Simulation summary

compound	symmetry	method	remark	energy of mixing from Ba2SrSiCl2 and SrCa2SiCl2 in the Immm structure [meV/atom]
BaSrCaSiCl2	Imm2	MS0	doubtful: it includes the strain energy of another functional's geometry	14.44